Q: What does r2SCAN meta-GGA give for alpha-Pd3Mg [I4/mmm, no. 139]?
A: The maximum phonon energy is 32 meV.

Task: estimate the r2SCAN meta-GGA result for C15 Mo2Zr.
Answer: maximum phonon energy 40 meV

Q: What does PBEsol + spin-orbit coupling give for kotulskite (PdTe) [P63/mmc]?
A: The maximum phonon energy is 24 meV.

Task: estimate the r2SCAN meta-GGA result for Hf3N [P6322].
Answer: maximum phonon energy 67 meV

Task: estimate the r2SCAN meta-GGA result for CoTbSi2 [Cmcm, no. 63].
Answer: maximum phonon energy 53 meV

Task: estimate the r2SCAN meta-GGA result for W2NiB2 [Immm].
Answer: maximum phonon energy 85 meV

Task: estimate the PBEsol + spin-orbit coupling result for LaPtGe [I41md].
Answer: maximum phonon energy 30 meV

Task: estimate the PBEsol + spin-orbit coupling result for AuMg2Sr [Cmcm, no. 63].
Answer: maximum phonon energy 30 meV

Task: estimate the PBEsol + spin-orbit coupling result for WGe2 [Pnma].
Answer: maximum phonon energy 36 meV

Task: estimate the r2SCAN meta-GGA result for Sc3Sb2Te [Immm].
Answer: maximum phonon energy 28 meV

Q: What does PBEsol on HSE06 bands + spin-orbit coupling give for holes in chalcopyrite CuBSe2?
A: The maximum phonon energy is 76 meV.

Q: What does r2SCAN meta-GGA give for Pd2NiSc3 [P4/mmm, no. 123]?
A: The maximum phonon energy is 35 meV.

Q: What does r2SCAN meta-GGA give for Ag2Na [Fd-3m, no. 227]?
A: The maximum phonon energy is 26 meV.

Q: What does r2SCAN meta-GGA give for CaRh2 [Fd-3m]?
A: The maximum phonon energy is 32 meV.

Q: What does r2SCAN meta-GGA give for Sc4SeS3 [Cmmm, no. 65]?
A: The maximum phonon energy is 47 meV.

Q: What does PBEsol + spin-orbit coupling give for TiHfB4 [P6/mmm, no. 191]?
A: The maximum phonon energy is 110 meV.